Calculated properties

With r²SCAN+rVV10, we obtain for initially clean MgO(100) with 0.7 adsorbed HBr molecules per nm² (1.41 nm² cell) a mean QTAIM (Bader) atomic charge in the starting surface, surface O subsequently bonded to 1 added H of -1.74 e, a mean QTAIM (Bader) atomic charge of surface O in the modified surface, 1 added H attached of -1.57 e, a d_bb(O–Mg), mean over intact back bonds, before modification, surface O bonded to 1 added H of 2.103 Å and an average backbond length to Mg after the modification for surface O bound to 1 of the added H (intact backbonds only) of 2.213 Å. With r²SCAN+rVV10, we obtain for Cl-adsorbed Ag(111) (θ = 10.4 Cl/nm², initially adsorbate-free surface) (0.86 nm² cell) (remark: a rebuilt layer, which a real surface needn't reach) a pre-modification mean Bader charge, lifted surface Ag bonded to 4 added Cl of -0.02 e, a mean Bader charge after the modification, lifted surface Ag bonded to 4 Cl of the added atoms of 0.57 e, a mean interatomic distance r(Ag–Ag) in the intact back bonds before the surface is modified, for a lifted surface Ag that goes on to bind 4 added Cl of 2.883 Å and an Ag–Ag distance following modification, averaged over the intact back bonds of a lifted surface Ag carrying 4 added Cl of 3.221 Å. Calculations on hydroxylated anatase TiO2 (001) (4.7 terminal OH nm⁻²) loaded with 3.1 HCl nm⁻² (1.28 nm² cell) with r²SCAN+rVV10 yield a mean QTAIM (Bader) atomic charge in the starting surface, surface O subsequently bonded to 1 added H of -1.12 e, a mean QTAIM (Bader) atomic charge of surface O in the modified surface, 1 added H attached of -1.24 e, a d_bb(O–Ti), mean over intact back bonds, before modification, surface O bonded to 1 added H of 1.809 Å and an average backbond length to Ti after the modification for surface O bound to 1 of the added H (intact backbonds only) of 2.043 Å. Calculations on H-adsorbed Ni(100) (θ = 8.3 H/nm², initially adsorbate-free surface) (0.96 nm² cell) with r²SCAN+rVV10 yield a mean QTAIM (Bader) atomic charge in the starting surface, surface Ni subsequently bonded to 2 added H of -0.01 e, a mean QTAIM (Bader) atomic charge of surface Ni in the modified surface, 2 added H attached of 0.10 e, a mean interatomic distance, prior to modification, along the Ni–Ni back bonds that stay intact, for surface Ni binding 2 added H of 2.428 Å and an average length of the unbroken Ni–Ni back bonds after surface modification, for surface Ni atoms with 2 added H attached of 2.444 Å. With r²SCAN+rVV10, we obtain for initially bare bixbyite In2O3(111), after replacing 5.1 O per nm² by S (1.78 nm² cell) a mean QTAIM (Bader) atomic charge in the starting surface, surface In subsequently bonded to 2 added S of 1.92 e, a mean QTAIM (Bader) atomic charge of surface In in the modified surface, 2 added S attached of 1.70 e, a d_bb(In–O), mean over intact back bonds, before modification, surface In bonded to 2 added S of 2.212 Å and an average backbond length to O after the modification for surface In bound to 2 of the added S (intact backbonds only) of 2.188 Å. With r²SCAN+rVV10, we obtain for initially clean bixbyite Y2O3(111) after adsorption of 6.2 HF/nm² (1.94 nm² cell) (remark: a rebuilt layer, which a real surface needn't reach) a pre-modification mean Bader charge, lifted surface O bonded to 2 added H of -1.46 e, a mean Bader charge after the modification, lifted surface O bonded to 2 H of the added atoms of -1.25 e, a mean intact O–Y back-bond length prior to modification for a raised surface O atom that binds 2 added H of 2.176 Å and a mean interatomic distance r(O–Y) in the modified structure for intact back bonds of outward-displaced surface O coordinated by 2 added H of 2.487 Å. Calculations on S/RuAl(110) with 8.0 S atoms nm⁻² adsorbed on the originally clean surface (1.00 nm² cell) with r²SCAN+rVV10 (remark: r2SCAN+rVV10's magnetism here may be an artefact) yield a mean QTAIM (Bader) atomic charge in the starting surface, surface Al subsequently bonded to 1 added S of 1.72 e, a mean QTAIM (Bader) atomic charge of surface Al in the modified surface, 1 added S attached of 2.14 e, a d_bb(Al–Ru), mean over intact back bonds, before modification, surface Al bonded to 1 added S of 2.574 Å and an average backbond length to Ru after the modification for surface Al bound to 1 of the added S (intact backbonds only) of 2.559 Å. With r²SCAN+rVV10, we obtain for initially bare Al(110), after adsorbing 17.8 Br per nm² (0.90 nm² cell) (remark: a rebuilt layer, which a real surface needn't reach) a pre-modification mean Bader charge, lifted surface Al bonded to 5 added Br of -0.07 e and a mean Bader charge after the modification, lifted surface Al bonded to 5 Br of the added atoms of 2.35 e.